Q: What does PBEsol on rescaled r2SCAN geometries give for a suspended (110)-oriented film, 2.29 nm in thickness, of rhodium [Fm-3m] (17 atomic layers, 300 K, current along [1-10]) (remark: not checked against measurements; functionals differ widely on its moments)?
A: The width-normalized ballistic conductance is 52.6 G₀/nm, the ballistic conductance normalised to cross-sectional area is 1.79 ×10¹⁵ S/m², the ballistic G/A as a fraction of the bulk value is 0.771 and the conductivity relative to bulk at the same constant relaxation time is 0.604.